{"formula": "Sn2Si3", "sg": "Cm", "case": "neutral point defect v_Si (site 1 of 6), 30-atom cell", "xc": "DFT-PBEsol", "mean outward relaxation of the nearest neighbours around the defect [Å]": -0.453, "maximum host-atom displacement [Å]": 1.978}
{"formula": "GaSb", "case": "neutral point defect v_Ga, 32-atom cell", "xc": "DFT-PBEsol", "mean outward relaxation of the nearest neighbours around the defect [Å]": -0.390, "maximum host-atom displacement [Å]": 0.390}
{"formula": "Al3Cu2", "sg": "P-3m1", "case": "neutral point defect v_Cu, 30-atom cell", "xc": "DFT-PBE", "mean outward relaxation of the nearest neighbours around the defect [Å]": -0.066, "maximum host-atom displacement [Å]": 0.157}
{"formula": "GeSn3O8", "sg": "P2/m", "case": "neutral point defect v_Sn (site 1 of 2), 48-atom cell", "xc": "DFT-PBEsol", "mean outward relaxation of the nearest neighbours around the defect [Å]": 0.038, "maximum host-atom displacement [Å]": 0.084}
{"formula": "Hf2Rb2O5", "sg": "P4/mmm", "case": "neutral point defect v_Rb (8-fold site), 36-atom cell", "xc": "DFT-PBE", "mean outward relaxation of the nearest neighbours around the defect [Å]": 0.075, "maximum host-atom displacement [Å]": 0.084}
{"formula": "AlGaIn2N4", "sg": "P3m1", "case": "neutral point defect In_Ga (site 2 of 2), 48-atom cell", "xc": "DFT-PBEsol", "mean outward relaxation of the nearest neighbours around the defect [Å]": 0.161, "maximum host-atom displacement [Å]": 0.167}
{"formula": "Al3Ga2InN6", "sg": "P3m1", "case": "neutral point defect v_Al (site 3 of 3), 36-atom cell", "xc": "DFT-PBE", "mean outward relaxation of the nearest neighbours around the defect [Å]": 0.302, "maximum host-atom displacement [Å]": 0.327}
{"formula": "H4PF", "sg": "P63mc", "case": "neutral point defect v_H (next to 1 F), 36-atom cell", "xc": "DFT-PBEsol", "mean outward relaxation of the nearest neighbours around the defect [Å]": 1.905, "maximum host-atom displacement [Å]": 1.944}
{"formula": "A15 SnNb3", "case": "neutral point defect v_Sn, 32-atom cell", "xc": "DFT-PBEsol", "mean outward relaxation of the nearest neighbours around the defect [Å]": -0.038, "maximum host-atom displacement [Å]": 0.038}
{"formula": "Ge5Si3", "sg": "P3m1", "case": "neutral point defect v_Ge (site 3 of 5), 32-atom cell", "xc": "DFT-PBEsol", "mean outward relaxation of the nearest neighbours around the defect [Å]": -0.303, "maximum host-atom displacement [Å]": 0.379}
{"formula": "SiGe", "sg": "C2/m", "case": "neutral Ge vacancy (site 2 of 3), 36-atom cell", "xc": "DFT (r2SCAN)", "mean outward relaxation of the nearest neighbours around the defect [Å]": -0.222, "maximum host-atom displacement [Å]": 0.321}
{"formula": "GeSi3", "sg": "P-4m2", "case": "neutral Si vacancy (next to 4 Si), 64-atom cell", "xc": "DFT-PBEsol", "mean outward relaxation of the nearest neighbours around the defect [Å]": -0.370, "maximum host-atom displacement [Å]": 0.392}
{"formula": "Ti2ZrPb3O9", "sg": "Cmm2", "case": "neutral point defect v_O (next to 2 Ti), 30-atom cell", "xc": "DFT-PBE", "mean outward relaxation of the nearest neighbours around the defect [Å]": 0.133, "maximum host-atom displacement [Å]": 0.259}
{"formula": "SnGe4Si7", "sg": "P1", "case": "neutral point defect v_Si (site 6 of 7), 24-atom cell", "xc": "DFT (r2SCAN)", "mean outward relaxation of the nearest neighbours around the defect [Å]": -0.438, "maximum host-atom displacement [Å]": 1.852}
{"formula": "SnSi2CGe2", "sg": "Imm2", "case": "neutral point defect v_Si (next to 4 Ge), 30-atom cell", "xc": "DFT-PBE", "mean outward relaxation of the nearest neighbours around the defect [Å]": -0.498, "maximum host-atom displacement [Å]": 0.652}
{"formula": "WSiC2", "sg": "R3m", "case": "neutral point defect C_Si, 28-atom cell", "xc": "DFT-PBEsol", "mean outward relaxation of the nearest neighbours around the defect [Å]": -0.278, "maximum host-atom displacement [Å]": 0.350}